{"formula": "Bi₆Sn₃CeLa₂", "sg": "No. 12", "xc": "DFT-PBEsol", "ΔE_f [eV per atom]": -0.57}
{"formula": "IrTa₈", "sg": "No. 139", "case": "Ir(Ta)⁰ center (14-fold site), 27-atom cell", "xc": "DFT-HSE06", "N(E) within ~0.4 eV of E_F [states/eV per atom]": 0.670}
{"formula": "In₄AgCu₃Te₈", "sg": "No. 8", "xc": "DFT-r2SCAN", "N(E) within ~0.4 eV of E_F [states/eV per atom]": 0.081, "mixing energy relative to AgInTe₂ and CuInTe₂ in the Pmn21 structure [meV per atom]": 2.265}
{"formula": "TlCs₂As(010)", "sg": "No. 38", "case": "11.2 Å film", "xc": "HSE12", "VBM depth below vacuum [eV]": 2.03}
{"formula": "PdTe2", "sg": "Pnma", "xc": "r2SCAN+SOC", "N(E) within ~0.4 eV of E_F [states/eV per atom]": 0.439}
{"formula": "CoFeTaTi(110)", "sg": "No. 216", "case": "4.2 Å film", "xc": "PBEsol+DMFT", "largest long-lived d-shell local moment in the paramagnetic state [Bohr magnetons]": 0.221, "max. d-shell μ_inst [Bohr magnetons]": 1.778, "quasiparticle mass enhancement 1/Z": 1.271}
{"formula": "TaAlPb₂O₆", "sg": "No. 225", "case": "V(Pb)⁰ center, 30-atom cell, from the pure elements", "xc": "MACE-MPA-0 (machine-learned potential)", "formation energy [eV]": 3.44}
{"formula": "In₄CuPd₂(101̄1)", "sg": "No. 166", "case": "3.6 Å film", "xc": "DFT-PBEsol", "remark": "doubtful", "N(E) within ~0.2 eV of E_F [states/eV per atom]": 0.490}
{"formula": "InLaOSe₂(100)", "sg": "No. 129", "case": "8.2 Å film", "xc": "DFT-HSE06", "γ_surf [J m⁻²]": 0.39}
{"formula": "Pt3ZrTeSe7", "sg": "P3m1", "case": "neutral Zr interstitial, 36-atom cell, from the pure elements", "xc": "N12", "remark": "doubtful: it includes the strain energy of another functional's geometry", "formation energy [eV]": -1.27}
{"formula": "Hf₅ScC₆", "sg": "No. 12", "case": "vanadium substituting for hafnium (site 1 of 3), 1 in 20", "xc": "DFT-HSE06", "N(E) within ~0.4 eV of E_F [states/eV per atom]": 0.170}
{"formula": "BiGaPt₅", "sg": "No. 123", "case": "Pb(Bi) center, 1 in 4", "xc": "HSEsol", "N(E) within ~0.4 eV of E_F [states/eV per atom]": 0.248}